According to hybrid DFT (HSE06), Li on the Zr site (Li(Zr)) in monoclinic zirconium dioxide (charge -2, spin 1/2, about C1 symmetry, nucleus: O with 3 Zr at 2.05 to 2.20 Å, 2.72 Å from the atom with the most spin) (remark: this charge is never the stable one) has an isotropic ¹⁷O hyperfine coupling a of -10.1 MHz, an axial ¹⁷O hyperfine coupling b (A∥ = a + 2b) of -7.38 MHz, a net spin on the atom (in its Voronoi cell) of 0.041 electrons, a net s spin on the atom (in its PAW sphere) of 0.002 electrons and a net p spin on the atom (in its PAW sphere) of 0.037 electrons.

At the PBEsol on HSE06 geometries level, the complex formed by Zr on the Al site and Zn on the Al site (Zr(Al)–Zn(Al)) in alpha-aluminum oxide (R-3c, no. 167) (charge -1, spin 1/2, about C1 symmetry, nucleus: O with 3 Al at 1.82 to 1.94 Å and 1 Zr at 2.09 Å, 2.09 Å from the atom with the most spin) shows an isotropic ¹⁷O hyperfine coupling a of 3.17 MHz, an axial ¹⁷O hyperfine coupling b (A∥ = a + 2b) of -5.19 MHz, a quadrupole coupling eQVzz/h of ¹⁷O of -2.59 MHz and a net spin on the atom (in its Voronoi cell) of 0.065 electrons.

At the DD-PBE0 on HSE06 geometries level, interstitial Ir (Ir(i)) in m-hafnia (charge +2, spin 1/2, about Ci symmetry, nucleus: O with 4 Hf at 2.19 to 2.28 Å, 2.64 Å from the atom with the most spin, mean of 2 alike) shows an isotropic ¹⁷O hyperfine coupling a of -50.0 MHz, an axial ¹⁷O hyperfine coupling b (A∥ = a + 2b) of -13.6 MHz and a net spin on the atom (in its Voronoi cell) of 0.089 electrons.

At the hybrid DFT (HSE06) level, the complex formed by Ca on the Ga site and C on the O site (Ca(Ga)–C(O)) in beta-gallium(III) oxide (charge 0, spin 1/2, on the O site with 3 Ga at a mean 1.91 Å and the Ga site with 6 O at a mean 2.00 Å, about C1 symmetry, nucleus: O with 3 Ga at 1.84 to 1.91 Å, 2.93 Å from the atom with the most spin) shows an isotropic ¹⁷O hyperfine coupling a of -20.4 MHz, an axial ¹⁷O hyperfine coupling b (A∥ = a + 2b) of -4.36 MHz, a quadrupole coupling eQVzz/h of ¹⁷O of 6.60 MHz, a field-gradient asymmetry η of 0.13, a net spin on the atom (in its Voronoi cell) of 0.026 electrons and a net s spin on the atom (in its PAW sphere) of 0.002 electrons.

At the DD-PBE0 on HSE06 geometries level, the complex formed by P on the Si site and F on the O site (P(Si)–F(O)) in zircon-type hafnium orthosilicate (charge +1, spin 1/2, about Cs symmetry, nucleus: O with 1 P at 1.54 Å and 2 Hf at 2.26 Å, 1.54 Å from the atom with the most spin) (remark: this charge is never the stable one) shows an isotropic ¹⁷O hyperfine coupling a of -56.8 MHz, an axial ¹⁷O hyperfine coupling b (A∥ = a + 2b) of -15.4 MHz, a quadrupole coupling eQVzz/h of ¹⁷O of -5.32 MHz and a net spin on the atom (in its Voronoi cell) of 0.084 electrons.

According to hybrid DFT (HSE06), the complex formed by a vacancy on the O sublattice and Sc on the Hf site (V(O)–Sc(Hf)) in HfZrO4 (HZO) (Pc, no. 7) (polar orthorhombic phase, Hf and Zr in alternate (001) planes, charge 0, spin 1/2, on the O site with 2 Hf and 1 Zr at a mean 2.11 Å, about C1 symmetry, nucleus: O with 2 Hf at 2.02 to 2.20 Å and 1 Zr at 2.15 Å, 4.06 Å from the atom with the most spin) has an isotropic ¹⁷O hyperfine coupling a of -7.93 MHz, an axial ¹⁷O hyperfine coupling b (A∥ = a + 2b) of -2.04 MHz, a quadrupole coupling eQVzz/h of ¹⁷O of 1.68 MHz, a field-gradient asymmetry η of 0.48, a net spin on the atom (in its Voronoi cell) of 0.038 electrons and a net s spin on the atom (in its PAW sphere) of 0.001 electrons.

According to hybrid DFT (HSE06), Pd on the Zn site (Pd(Zn)) in ZnO (zinc(II) oxide) (charge -1, spin 1/2, about Cs symmetry, nucleus: O with 3 Zn at 1.90 to 1.95 Å and 1 Pd at 2.11 Å, 2.11 Å from the atom with the most spin, mean of 2 alike) has an isotropic ¹⁷O hyperfine coupling a of -9.40 MHz, an axial ¹⁷O hyperfine coupling b (A∥ = a + 2b) of -9.17 MHz, a quadrupole coupling eQVzz/h of ¹⁷O of 1.21 MHz, a field-gradient asymmetry η of 0.45, a net spin on the atom (in its Voronoi cell) of 0.047 electrons and a net s spin on the atom (in its PAW sphere) of 0.001 electrons.

According to PBEsol on HSE06 geometries, the complex formed by Y on the La site and Si on the La site (Y(La)–Si(La)) in A-lanthana (charge 0, spin 1/2, about Cs symmetry, nucleus: O with 1 Y at 2.19 Å and 3 La at 2.35 to 2.43 Å, 2.19 Å from the atom with the most spin, mean of 2 alike) (remark: this charge is never the stable one) has an isotropic ¹⁷O hyperfine coupling a of -1.47 MHz, an axial ¹⁷O hyperfine coupling b (A∥ = a + 2b) of -3.81 MHz, a quadrupole coupling eQVzz/h of ¹⁷O of 0.68 MHz and a net spin on the atom (in its Voronoi cell) of 0.066 electrons.

At the DD-PBE0 on HSE06 geometries level, the complex formed by Na on the Sr site and Na on the Sr site (Na(Sr)–Na(Sr)) in tetragonal STO (I4/mcm, no. 140) (charge -1, spin 1/2, about C1 symmetry, nucleus: O with 2 Ti at 1.90 to 1.98 Å and 2 Sr at 2.69 to 2.73 Å, 2.72 Å from the atom with the most spin, mean of 2 alike) (remark: this charge is never the stable one; some of the distortion may be the host's own) shows an isotropic ¹⁷O hyperfine coupling a of -7.34 MHz, an axial ¹⁷O hyperfine coupling b (A∥ = a + 2b) of -10.1 MHz and a net spin on the atom (in its Voronoi cell) of 0.059 electrons.

At the r2SCAN on HSE06 geometries level, the complex formed by the O self-interstitial and Ge on the Y site (O(i)–Ge(Y)) in cubic yttria (charge +2, spin 1/2, on the Y site with 6 O at a mean 2.28 Å, about C1 symmetry, nucleus: O with 1 O at 1.44 Å, 1 Ge at 1.92 Å and 2 Y at 2.54 to 2.68 Å, part of the defect, 2.58 Å from the atom with the most spin) (remark: in a test radical the isotropic part was over 25% off the all-electron value) shows an isotropic ¹⁷O hyperfine coupling a of -18.8 MHz and an axial ¹⁷O hyperfine coupling b (A∥ = a + 2b) of -18.0 MHz.

According to hybrid DFT (HSE06), the complex formed by Si on the Ge site and Al on the Ge site (Si(Ge)–Al(Ge)) in alpha-quartz germania (P3121, no. 152) (charge +1, spin 1, about C1 symmetry, nucleus: O with 1 Si at 1.60 Å and 1 Ge at 1.76 Å, 5.33 Å from the atom with the most spin) has an isotropic ¹⁷O hyperfine coupling a of -1.48 MHz, an axial ¹⁷O hyperfine coupling b (A∥ = a + 2b) of -6.62 MHz, a quadrupole coupling eQVzz/h of ¹⁷O of -6.24 MHz, a field-gradient asymmetry η of 0.47, a net spin on the atom (in its Voronoi cell) of 0.073 electrons and a net s spin on the atom (in its PAW sphere) of 0.001 electrons.

At the hybrid DFT (HSE06) level, Ag on the Si site (Ag(Si)) in low quartz (silicon dioxide) (charge +1, spin 1, about C1 symmetry, nucleus: O with 1 Si at 1.70 Å and 1 Ag at 2.23 Å, 2.94 Å from the atom with the most spin) (remark: a lower, rearranged state exists; may be spin-contaminated) shows an isotropic ¹⁷O hyperfine coupling a of -22.1 MHz, an axial ¹⁷O hyperfine coupling b (A∥ = a + 2b) of -66.8 MHz, a quadrupole coupling eQVzz/h of ¹⁷O of -14.3 MHz, a field-gradient asymmetry η of 0.58, a net spin on the atom (in its Voronoi cell) of 0.907 electrons and a net s spin on the atom (in its PAW sphere) of 0.012 electrons.

According to PBEsol on HSE06 geometries, a vacancy on the O sublattice (V(O)) in rutile titania (P42/mnm, no. 136) (charge 0, spin 1, about C1 symmetry, nucleus: O with 3 Ti at 1.75 to 2.03 Å, 7.2 Å from the atom with the most spin) has an isotropic ¹⁷O hyperfine coupling a of 1.96 MHz, an axial ¹⁷O hyperfine coupling b (A∥ = a + 2b) of -0.72 MHz, a quadrupole coupling eQVzz/h of ¹⁷O of 1.09 MHz and a net spin on the atom (in its Voronoi cell) of 0.011 electrons.

At the DD-PBE0 on HSE06 geometries level, the complex formed by N on the O site and Ga on the Sn site (N(O)–Ga(Sn)) in rutile stannic oxide (P42/mnm, no. 136) (charge -1, spin 1/2, about C2v symmetry, nucleus: O with 3 Sn at 2.06 to 2.08 Å, 2.97 Å from the atom with the most spin, mean of 4 alike) shows an isotropic ¹⁷O hyperfine coupling a of -2.41 MHz, an axial ¹⁷O hyperfine coupling b (A∥ = a + 2b) of -2.07 MHz, a quadrupole coupling eQVzz/h of ¹⁷O of 6.51 MHz and a net spin on the atom (in its Voronoi cell) of 0.011 electrons.

According to PBEsol on HSE06 geometries, the complex formed by interstitial H and Na on the Mg site (H(i)–Na(Mg)) in MgO (magnesia) (charge -1, spin 1/2, about C3v symmetry, nucleus: O with 1 H at 2.00 Å and 6 Mg at 2.05 to 2.19 Å, 2.0 Å from the atom with the most spin) (remark: this charge is never the stable one) has an isotropic ¹⁷O hyperfine coupling a of -72.1 MHz, an axial ¹⁷O hyperfine coupling b (A∥ = a + 2b) of -16.0 MHz, a quadrupole coupling eQVzz/h of ¹⁷O of -0.10 MHz and a net spin on the atom (in its Voronoi cell) of 0.099 electrons.

At the hybrid DFT (HSE06) level, Co on the Si site (Co(Si)) in sinoite (disilicon dinitride oxide) (charge -2, spin 3/2, about C1 symmetry, nucleus: O with 1 Si at 1.56 Å and 1 Co at 1.87 Å, 1.87 Å from the atom with the most spin) shows an isotropic ¹⁷O hyperfine coupling a of -14.5 MHz, an axial ¹⁷O hyperfine coupling b (A∥ = a + 2b) of -1.98 MHz, a quadrupole coupling eQVzz/h of ¹⁷O of -2.53 MHz, a field-gradient asymmetry η of 0.28, a net spin on the atom (in its Voronoi cell) of 0.076 electrons and a net s spin on the atom (in its PAW sphere) of 0.005 electrons.